Q: What does DFT-LDA give for the point defect Zn_In (site 3 of 3) in In3Ga3AlP7 (space group R3m, rhombohedral) (on 1 of 9 sublattice sites) (remark: doubtful: it includes the strain energy of another functional's geometry)?
A: The substitution energy is 0.29 eV.

Task: estimate the DFT (r2SCAN) result for the point defect Sc_Fe (site 1 of 2) in ferrosoferric oxide (Fe3O4) (space group Amm2, orthorhombic) (on 1 of 18 sublattice sites).
Answer: substitution energy -5.88 eV

Task: estimate the AM05 result for the point defect Ba_Ca in cubic antiperovskite Ca3GeO (space group Pm-3m, cubic) (on 1 of 21 sublattice sites) (remark: doubtful: it includes the strain energy of another functional's geometry).
Answer: substitution energy 0.91 eV

Q: What does rev-vdW-DF2 give for Ag substituting for Ir (6-fold site) in Mn4Ir7Ge6 (space group Im-3m) (1 in 14) (remark: not the ground state; doubtful: it includes the strain energy of another functional's geometry)?
A: The substitution energy is 2.20 eV.

Task: estimate the BEEF-vdW result for Pb substituting for Si in MgCu2SiSe4 (space group Pmn21) (1 in 4) (remark: doubtful: it includes the strain energy of another functional's geometry).
Answer: substitution energy 1.05 eV

Q: What does DFT (PBEsol) give for the point defect Sb_Ge in Ta6AlGe (space group Pm-3, cubic) (on 1 of 4 sublattice sites)?
A: The substitution energy is 0.22 eV.

Q: What does r²SCAN+D4+SOC give for K substituting for Sr in SrZnF5 (space group C2/c) (1 in 4) (remark: doubtful: it includes the strain energy of another functional's geometry)?
A: The substitution energy is 7.14 eV.

Q: What does DFT (PBEsol) give for the point defect In_Zn (next to 12 Zn) in TaZn7 (space group Fm-3m, cubic) (on 1 of 28 sublattice sites)?
A: The substitution energy is 0.29 eV.

Q: What does r²SCAN+rVV10 give for Re substituting for Cu in delafossite CuAlO2 (space group R-3m) (1 in 16)?
A: The substitution energy is 3.48 eV.

Task: estimate the MACE-MPA-0+D3(BJ) (machine-learned potential) result for the point defect Se_Br in CsBeBr3 (space group R3m, rhombohedral) (on 1 of 27 sublattice sites).
Answer: substitution energy 2.49 eV

Q: What does SevenNet-0 (machine-learned potential) give for the point defect P_C (next to 6 Zr) in Hf3Zr3C2N4 (space group P3m1, trigonal) (on 1 of 6 sublattice sites)?
A: The substitution energy is 0.47 eV.

Q: What does r²SCAN+SOC give for the point defect Al_Mg (9-fold site) in Mg2AuGa2 (space group C2/m, monoclinic) (on 1 of 12 sublattice sites) (remark: doubtful: it includes the strain energy of another functional's geometry)?
A: The substitution energy is 0.63 eV.

Task: estimate the r²SCAN+SOC result for W substituting for Mo in MoPt2Cu (space group P4/mmm) (1 in 8).
Answer: substitution energy 0.16 eV

Q: What does DFT (PBEsol) give for Hf substituting for La (next to 4 La and 12 Pt) in La3YPt8 (space group Cm) (1 in 9)?
A: The substitution energy is 1.44 eV.

Q: What does DFT (r2SCAN) give for the point defect B_C in MoMnGaC (space group P6_3mc, hexagonal) (on 1 of 8 sublattice sites)?
A: The substitution energy is -0.38 eV.

Task: estimate the DFT (PBEsol) result for Ti substituting for V in HfVF6 (space group Fm-3m) (1 in 4).
Answer: substitution energy -0.80 eV

Task: estimate the hybrid DFT (HSE06) result for Ga substituting for V in wolframite-type InVO4 (space group P2/c) (1 in 4).
Answer: substitution energy 6.34 eV

Q: What does PET-OMat-S (machine-learned potential) give for the point defect Cu_Fe in FeCo5 (space group P-62m, hexagonal) (on 1 of 6 sublattice sites)?
A: The substitution energy is 0.31 eV.

Q: What does hybrid DFT (HSE06) give for the point defect Sb_P in HgAsP (space group R3m, rhombohedral) (on 1 of 16 sublattice sites) (remark: doubtful: it includes the strain energy of another functional's geometry)?
A: The substitution energy is 0.94 eV.

Task: estimate the N12 result for Ni substituting for Pd in PdAu2Zn5 (space group C2/m) (1 in 4) (remark: doubtful: it includes the strain energy of another functional's geometry).
Answer: substitution energy 0.76 eV

Task: estimate the r²SCAN+rVV10 result for Bi substituting for Mn in Ag4Mn3Te8 (space group R-3m) (1 in 6) (remark: doubtful: it includes the strain energy of another functional's geometry).
Answer: substitution energy 1.12 eV

Task: estimate the r²SCAN+D3(BJ) result for As substituting for Ge in PdPtGe (space group P63mc) (1 in 12) (remark: doubtful: it includes the strain energy of another functional's geometry).
Answer: substitution energy 0.46 eV

Q: What does DFT (r2SCAN) give for the point defect Sb_Mg in ilmenite-type magnesium metasilicate (on 1 of 14 sublattice sites) (remark: doubtful: the cell isn't fully relaxed)?
A: The substitution energy is 9.36 eV.

Q: What does DFT (PBEsol) give for the point defect Si_Ge (next to 2 Ge and 8 Hf) in Hf4MoGe3 (space group C2/c, monoclinic) (on 1 of 12 sublattice sites)?
A: The substitution energy is -0.39 eV.